Computed values

Formula, Space group, System, Theory, Remark, Result
Ta₃Ni₂, No. 139, -, PBEsol+DMFT, -, largest long-lived d-shell local moment in the paramagnetic state 0.046 μB; largest equal-time local magnetic moment of any d shell 1.042 μB; m*/m_band 1.085
CrI3, R-3, -, PBEsol+DMFT, -, largest long-lived d-shell local moment in the paramagnetic state 3.369 μB; largest equal-time local magnetic moment of any d shell 3.549 μB
Ta₂NiS₄, No. 164, "two-dimensional (2D) nanosheet, thickness of 2 layers", PBEsol+DMFT, -, largest long-lived d-shell local moment in the paramagnetic state 0.454 μB; largest equal-time local magnetic moment of any d shell 1.042 μB; m*/m_band 1.808
VSi₂, No. 139, "substitutional Sn on the Si site (Sn_Si), 1/18 substitution", PBEsol+DMFT, -, largest long-lived d-shell local moment in the paramagnetic state 0.177 μB; largest equal-time local magnetic moment of any d shell 1.843 μB
MnCoSb, No. 225, "substitutional Pb on the Sb site (PbSb) (site 1 of 2), 1/8 substitution", PBEsol+DMFT, -, largest long-lived d-shell local moment in the paramagnetic state 3.764 μB; largest equal-time local magnetic moment of any d shell 3.868 μB
Ni₂H (101̄1) surface, No. 164, d_slab = 9.6 Å, PBEsol+DMFT, -, largest long-lived d-shell local moment in the paramagnetic state 0.549 μB; largest equal-time local magnetic moment of any d shell 1.038 μB; m*/m_band 2.449
Fe₂TlSnO₆, No. 146, "substitutional As on the Sn site (AsSn), 1/4 substitution", PBEsol+DMFT, -, largest long-lived d-shell local moment in the paramagnetic state 4.758 μB; largest equal-time local magnetic moment of any d shell 4.782 μB
Mn₂CoZn (110) surface, No. 216, d_slab = 8.0 Å, PBEsol+DMFT, -, largest long-lived d-shell local moment in the paramagnetic state 3.634 μB; largest equal-time local magnetic moment of any d shell 3.761 μB
NiBF₅, No. 15, -, PBEsol+DMFT, not the ground state, largest long-lived d-shell local moment in the paramagnetic state 1.932 μB; largest equal-time local magnetic moment of any d shell 1.949 μB
RbNiC₂N₂Br, No. 139, "neutral vacancy on the Rb sublattice (VRb), supercell of 28 atoms", PBEsol+DMFT, -, largest long-lived d-shell local moment in the paramagnetic state 1.603 μB; largest equal-time local magnetic moment of any d shell 1.753 μB
MnIr₈, No. 139, -, PBEsol+DMFT, -, largest long-lived d-shell local moment in the paramagnetic state 1.174 μB; largest equal-time local magnetic moment of any d shell 2.400 μB
WNi₄, No. 12, -, PBEsol+DMFT, -, largest long-lived d-shell local moment in the paramagnetic state 0.341 μB; largest equal-time local magnetic moment of any d shell 1.057 μB; m*/m_band 2.069
TaNb3Co8, P3m1, "neutral Co vacancy (site 1 of 4), 36-atom cell", PBEsol+DMFT, -, largest long-lived d-shell local moment in the paramagnetic state 0.413 μB; largest equal-time local magnetic moment of any d shell 1.771 μB
Rh₂CoAl₃, No. 123, "neutral Rh on the Co site (RhCo), supercell of 24 atoms", PBEsol+DMFT, -, largest long-lived d-shell local moment in the paramagnetic state 0.260 μB; largest equal-time local magnetic moment of any d shell 1.352 μB
CrP, No. 15, -, PBEsol+DMFT, -, largest long-lived d-shell local moment in the paramagnetic state 0.346 μB; largest equal-time local magnetic moment of any d shell 1.924 μB; m*/m_band 1.354
CrAg₃S₄, No. 121, "neutral vacancy on the Ag sublattice (VAg) (site 1 of 2), supercell of 32 atoms", PBEsol+DMFT, -, largest long-lived d-shell local moment in the paramagnetic state 1.160 μB; largest equal-time local magnetic moment of any d shell 2.201 μB
Rh₃Ni₄, -, "(001) surface slab, thickness ≈ 12 Å, indexed as {100} in the underlying cubic cell, Ir substituted for the outermost Rh", PBEsol+DMFT, -, largest long-lived d-shell local moment in the paramagnetic state 0.275 μB; largest equal-time local magnetic moment of any d shell 1.240 μB; m*/m_band 1.534
PtNiC6N6, Fm-3m, "neutral C-on-N antisite, 28-atom cell", PBEsol+DMFT, -, largest long-lived d-shell local moment in the paramagnetic state 1.748 μB; largest equal-time local magnetic moment of any d shell 1.831 μB
Co₄B₆O₁₃, No. 217, "substitutional S on the O site (SO) (4-fold site), 1/26 substitution", PBEsol+DMFT, not the ground state, largest long-lived d-shell local moment in the paramagnetic state 2.881 μB; largest equal-time local magnetic moment of any d shell 2.902 μB
CrPt₆Ni, No. 123, -, PBEsol+DMFT, -, largest long-lived d-shell local moment in the paramagnetic state 3.295 μB; largest equal-time local magnetic moment of any d shell 3.598 μB
Hf₅Mn₄Ru (110) surface, No. 123, d_slab = 4.4 Å, PBEsol+DMFT, -, largest long-lived d-shell local moment in the paramagnetic state 2.662 μB; largest equal-time local magnetic moment of any d shell 3.073 μB
TiAu2Ga, P4/mmm, "neutral Ga-on-Au antisite, 32-atom cell", PBEsol+DMFT, -, largest long-lived d-shell local moment in the paramagnetic state 0.509 μB; largest equal-time local magnetic moment of any d shell 1.696 μB
CoPt₄, No. 87, -, PBEsol+DMFT, -, largest long-lived d-shell local moment in the paramagnetic state 1.550 μB; largest equal-time local magnetic moment of any d shell 1.882 μB; m*/m_band 2.425
ZnGeO₃ ilmenite, -, "substitutional Cu on the Ge site (CuGe), 1/8 substitution", PBEsol+DMFT, -, largest long-lived d-shell local moment in the paramagnetic state 0.476 μB; largest equal-time local magnetic moment of any d shell 0.984 μB
CrAsSe, P213, -, PBEsol+DMFT, -, largest long-lived d-shell local moment in the paramagnetic state 3.253 μB; largest equal-time local magnetic moment of any d shell 3.471 μB
Heusler FeCo₂Ge, No. 225, -, PBEsol+DMFT, -, largest long-lived d-shell local moment in the paramagnetic state 2.572 μB; largest equal-time local magnetic moment of any d shell 2.761 μB
Nb2AlC MAX phase, P63/mmc, -, PBEsol+DMFT, -, largest long-lived d-shell local moment in the paramagnetic state 0.093 μB; largest equal-time local magnetic moment of any d shell 1.695 μB
TiTaWAl, No. 216, -, PBEsol+DMFT, -, largest long-lived d-shell local moment in the paramagnetic state 0.100 μB; largest equal-time local magnetic moment of any d shell 1.593 μB; m*/m_band 1.046
Cs₂MnSe₂, No. 72, "neutral vacancy on the Mn sublattice (VMn), supercell of 30 atoms", PBEsol+DMFT, not the ground state, largest long-lived d-shell local moment in the paramagnetic state 4.750 μB; largest equal-time local magnetic moment of any d shell 4.776 μB
Sr₂CrNbO₆, No. 12, "neutral interstitial O (Oᵢ), supercell of 30 atoms", PBEsol+DMFT, not the ground state, largest long-lived d-shell local moment in the paramagnetic state 2.881 μB; largest equal-time local magnetic moment of any d shell 3.042 μB
IrCo, R-3m, "(10-11) surface, 9.1 Å film", PBEsol+DMFT, "doubtful: the cells may differ in a second way, such as a distortion that only some of them made, so their differences needn't come from the stated change", largest long-lived d-shell local moment in the paramagnetic state 1.329 μB; largest equal-time local magnetic moment of any d shell 1.810 μB; m*/m_band 2.316
Sc₂NiAl (110) surface, No. 123, d_slab = 6.8 Å, PBEsol+DMFT, -, largest long-lived d-shell local moment in the paramagnetic state 0.139 μB; largest equal-time local magnetic moment of any d shell 1.040 μB; m*/m_band 1.087